First-principles data

With DFT-PBE, we obtain for Sc₅InN₆ (space group No. 12) (under biaxial strain of +0.5% in the (001) plane) an E_strained − E_unstrained of 0.623 meV/atom and a ⟨σ∥⟩ (tension positive) of 1.871 GPa.
With rev-vdW-DF2, we obtain for In₂AlB₃P₆ (space group No. 174) (remark: doubtful) an average DOS within approximately ±0.4 eV of the Fermi level of 0.078 states/eV per atom.
Calculations on Hf₃SnO₈ (space group No. 38) with DFT-PBEsol yield a crystallographic density Dx of 9.846 g/cm³, a nearest-neighbor distance averaged over all atoms of 2.040 angstrom, a lattice parameter a of 3.539 angstrom, a unit cell dimension b of 7.156 angstrom, a cell length c of 10.42 angstrom and a mean Sn-site bond distance (CN = 4) of 2.052 angstrom.
With PBE0@PBE, we obtain for GeSi₃O₈ (space group No. 143) (under biaxial strain of -2.4% in the (0001) plane) a calculated minimum direct band gap of 7.549 eV.